Calculated properties

Task: estimate the ωB97M-V/SMD//B3LYP-D4 with no outer waters result for the aqueous conversion of [Co(H3SiO4)2(H2O)4]⁺ (octahedral, singlet, ligand bound by 2 O, protonated at O ×6) to [Co(H3SiO4)2(H2O)4]⁺ (octahedral, quintet, ligand bound by 2 O, protonated at O ×6) (ligand, in any protonation state: silicate) (remark: not checked against measurements).
Answer: Gibbs energy change under standard-state conditions at 25 °C 7.3 kJ/mol

Q: What does DFT-r2SCAN give for an O atom (bonded to 1 In and 2 Ga; 3.46 Å from the defect) at an O vacancy with one H 2.5 Å away (charge -1; as H on metal; the missing O was bonded to 3 In; the metals nearest to the vacant site are In at 1.6 Å, In at 1.9 Å, In at 2.2 Å, Ga at 3.2 Å and In at 3.5 Å) in amorphous indium-gallium oxide (1:1 In:Ga) (remark: not checked against measurements; a learned potential made the glass; metals trap two of the electrons, and in HSE06 such forms are almost never as stable as charge +1; without the cell's charged background, about 0.2 eV higher per unit of positive charge; with the core hole its sign may differ)?
A: The initial-state oxygen 1s core-electron binding energy minus its mean value in the film without defects is 0.44 eV and the initial-state O 1s core-level shift (CLS) from the same atom's binding energy in the pristine structure is -0.01 eV.

Task: estimate the DFT-r2SCAN result for the Al–H complex (Al_Zn–Hᵢ) in zinc blende ZnSe (space group #216) (charge 0, C3v symmetry, local vibrational mode: the 2nd highest of 3, a bend or wag of H across its bond to Al, 2-fold degenerate).
Answer: fraction of the mode's kinetic energy localized on the defect's H atom 0.99

Q: What does LAK on r²SCAN geometries give for an O atom (bonded to 1 In and 2 Ga; 3.01 Å from the defect) at an O vacancy holding two H (charge +2; as one H on metal and a hydroxyl; the missing O was bonded to 1 In, 1 Ga and 1 Zn; nearest metals Ga at 2.0 Å, In at 2.2 Å, Zn at 2.2 Å, Ga at 3.2 Å and Ga at 3.8 Å) in amorphous indium gallium zinc oxide with an atomic ratio of In:Ga:Zn = 1:4:1 (remark: such values missed their lab check; a learned potential made the glass)?
A: The oxygen-17 quadrupolar coupling C_Q is 4.78 MHz.

Task: estimate the r²SCAN+rVV10 result for a parallel bilayer of GaSe-type AlSe on GaSe with its upper layer shifted 7/12 of the cell's long diagonal from AbbA AbbA stacking (sites lettered from the bottom, anions in capitals, strained to a common lattice, AbbA BccB is at 1/3) (remark: not checked against measurements).
Answer: E_rel (reference: AbbA BccB stacking) 7.17 meV per unit cell, van der Waals gap (distance between facing atomic planes) 3.402 Å and Δφ (electrostatic potential in vacuum, above minus below) 35.9 mV

Task: estimate the HSE06 (partly with r²SCAN force constants) + T-matrix and Boltzmann transport result for a Ni substitutional on Ga (Ni_Ga) in beta-gallium(III) oxide (1×10²⁰ defects per cm³ on octahedral gallium sites, each of charge +1, ignoring scattering by free electrons and holes) (remark: the same calculation in r2SCAN missed its lab check on dopants that give free carriers; the defect's scattering is probably a little low; the change in the bonds probably reaches beyond the atoms calculated).
Answer: average inverse relaxation time for phonon-defect scattering at 1.5 THz 0.61 ns⁻¹, average inverse relaxation time for phonon-defect scattering at 2 THz 2.5 ns⁻¹, average inverse relaxation time for phonon-defect scattering at 3 THz 10 ns⁻¹, average inverse relaxation time for phonon-defect scattering at 4 THz 37 ns⁻¹ and average inverse relaxation time for phonon-defect scattering at 6 THz 59 ns⁻¹

Task: estimate the transition-state theory on r²SCAN+rVV10 result for a single Bi adatom on clean InAs(110) (remark: this method missed its lab check on barriers).
Answer: hop frequency per pathway in the second easiest direction at 25 °C 6.6e-07 s⁻¹, hop frequency per pathway in the second easiest direction at 100 °C 0.0035 s⁻¹, hop frequency per pathway in the second easiest direction at 250 °C 61 s⁻¹ and hop frequency per pathway in the second easiest direction at 400 °C 14000 s⁻¹

Q: What does PBE0-D3(BJ)//ωB97X-D3(BJ) give for the gas-phase oxygen transfer Ir(hfac)(CO)2 + N2O → IrO(hfac)(CO)2 + N2 (hfac: hexafluoroacetylacetonate) (remark: the same calculation in ωB97M-V missed its lab check on transition metals' reaction enthalpies)?
A: The enthalpy change from reactants to products at 298 K is 61.4 kJ/mol.